DFT results

r²SCAN on r²SCAN+rVV10 geometries predicts that a surface Ir atom (bonded to H and 9 Ir, and to Si of the adsorbate; 1.1 Å below the adsorbate-free surface's top heavy atom) beside reacted SiH4 (split into SiH2 (on Ir and O) and 2 × H (on Ir)) on Ir(111) slab with a p(2×2) array of O adatoms in threefold fcc positions (¼ monolayer) (adsorption density 0.98 nm⁻²) (remark: other products may be lower) has an Ir Bader charge (ground state) of -0.49 e and an atoms-in-molecules (AIM) charge on Ir with the core vacancy present and its charge counted of -0.61 e.

r²SCAN+rVV10//rev-vdW-DF2 predicts that Hf(NH)Cl* → Hf(NH)* + Cl* on Hf/N-terminated HfN(100) (remark: the same calculation in rev-vdW-DF2 missed its lab check; the program warned about an electronic state) has an activation energy from the adsorbed reactant of 1.06 eV.

PBE0-D3(BJ) gives the gas-phase reaction Sc(OEt)3 + NH3 → Sc(NH2)(OEt)2 + EtOH a modulus of the imaginary harmonic frequency of the transition structure of 573 1/cm, a dTS(N-H), breaking bond of 1.460 Å, a dTS(Sc-O), breaking bond of 2.140 Å, a transition-state O-H bond length (bond being formed) of 1.113 Å and a transition-state Sc-N bond length (bond being formed) of 2.142 Å.

RPBE//PBE0-D3(BJ) predicts that the gas-phase reaction cymene → cyclo[C(C(CH3)2)CHCHC(CH3)CHCH] + H (cymene: p-cymene) (remark: not checked against measurements) has a ΔrH(298 K) of 325.2 kJ/mol.

optB88-vdW//PBE0-D3(BJ) gives the gas-phase reaction PF3 → PF2 + F a ΔrH(298 K) of 549.1 kJ/mol.

PBE0-D3(BJ)//ωB97X-D3(BJ) gives the gas-phase dissociation GaH3(AsH3) → GaH3 + AsH3 (remark: not checked against measurements) a BDE(0 K) of 0.43 eV.

HSE06 on r²SCAN+rVV10 geometries gives Nb-doped 2H-WS2 (P63/mmc) with 3.12% of W sites substituted (5.7×10²⁰ cm⁻³) (layered bulk, neutral dopants in a periodic supercell, undoped r2SCAN+rVV10 lattice parameters, without SOC) (remark: this method missed its lab check) a free-hole optical mass m_opt of 0.701 m_e and a bare plasma frequency ωp of 1.06 eV.

r2SCAN gives an In atom (with a share of the trapped electrons; neighbours O at 2.17, 2.25 and 2.48 Å; nearest metal Zn at 2.65 Å; 3.49 Å from the defect) at interstitial H (charge -1; as a hydroxyl; nearest metals Ga at 2.5 Å, Zn at 2.6 Å, Zn at 2.7 Å, In at 2.7 Å and Zn at 2.8 Å) in amorphous InGaZnO4 (cooled at 270 K/ps) (remark: a learned potential made the glass; it may ionize in a larger cell; metals trap two of the electrons, and in HSE06 such forms are almost never as stable as charge +1; includes a lasting rearrangement of the glass) a number of s electrons gained within the atom's sphere on introducing the defect of 0.30.

HSE06 (partly with r²SCAN force constants) + T-matrix and Boltzmann transport gives a vacant P lattice site in zinc-blende indium phosphide (q = +3, n_def = 1 × 10²⁰ cm⁻³, no scattering by free carriers) (remark: the same calculation in r2SCAN missed its lab check on dopants that give free carriers; the defect's scattering is probably a little low; a lower structure may have been missed; this charge state may not be the stable one) a lattice thermal conductivity at 300 K with a boundary scattering length of 20 nm of 3.18 W/m-K, a lattice thermal conductivity at 300 K with a boundary scattering length of 100 nm of 5.90 W/m-K and a lattice thermal conductivity at 300 K with a boundary scattering length of 1000 nm of 9.64 W/m-K.

ωB97M-V without VV10//ωB97X-D3(BJ) gives gaseous RhO2 (name: rhodium dioxide) (remark: not checked against measurements) a mean static electronic polarisability of 6.02 Å^3.

HSE06 predicts that substitutional gold in diamond cubic silicon (charge 0, spin 1/2, about C1 symmetry, nucleus: Au with 4 Si at 2.38 to 2.44 Å, part of the defect, 2.44 Å from the atom with the most spin) (remark: transition-metal guests' couplings missed their lab check; not the lowest state that a search found; the ground state is unsure; the orbital term is left out, and may be large) has a ¹⁹⁷Au isotropic hyperfine coupling constant of -43.4 MHz and a gold-197 anisotropic hf parameter b (A∥ = a + 2b) of -18.6 MHz.

transition-state theory on rev-vdW-DF2//r²SCAN+rVV10 predicts that the reaction WF6 → WF5* + F* on bare TiN(100) (1.16 nm² cell, gas at 10 Pa) (remark: this method missed its lab check on sticking probabilities; the path was followed in a higher electronic state) has a log10 of the site-normalized net reaction rate in s⁻¹ at 150 °C, with competing channels neglected of 4.2, a log10 of the site-normalized net reaction rate in s⁻¹ at 250 °C, with competing channels neglected of 4.1, a log10 of the site-normalized net reaction rate in s⁻¹ at 350 °C, with competing channels neglected of 4.1 and a log10 of the site-normalized net reaction rate in s⁻¹ at 450 °C, with competing channels neglected of 4.1.

r²SCAN+rVV10 predicts that a Cl atom (bonded to Zr, and to 2 Hf of the surface) of intact adsorbed ZrCl4 on hydroxylated monoclinic HfO2(-111), with 2.3 terminal OH and 2.3 bridging OH per nm² (coverage 0.76 per nm²) (remark: at best metastable, as a reacted form is lower; a bond of the surface opens) has a d_Cl-Zr of 2.67 Å, a shortest Cl–Hf bond length to the surface of 2.93 Å, a maximum Cl–Hf bond distance to the substrate of 3.12 Å and a vertical distance above the highest heavy atom of the adsorbate-free surface of 0.6 Å.

r²SCAN+rVV10 gives H2S on bare WC(0001) (W termination) (adsorbed as the whole molecule, 1.14 per square nanometre) (remark: this method missed its lab check; at best metastable, as a reacted form is lower in r2SCAN+rVV10) an E_slab+ads − E_slab − E_ads,free of -1.28 eV.

CCSD(T)//ωB97X-D3(BJ) gives the gas-phase dissociative ionization e⁻ + GaH3(PH3) → GaH2(PH3) + H⁺ + 2 e⁻ (remark: not checked against measurements) a thermodynamic threshold energy at 0 K of 17.05 eV.

PBEsol gives the C interstitial at the NiSi2(111)/3C-SiC(111) coincidence interface with both sides Si-terminated (1.13 nm² of interface per solute atom, surface cell ratio 9:13, relative rotation 13.9°, residual SiC strain 2.9% / 2.9%) (remark: the same calculation in r2SCAN missed its lab check; an idealized interface, with no sites tried inside the SiC; the conductor would break within itself first) a Rice-Wang embrittlement energy per solute atom, signed negative for embrittlers and positive for cohesion enhancers, solute ending up on the NiSi2 fracture surface of 0.24 eV.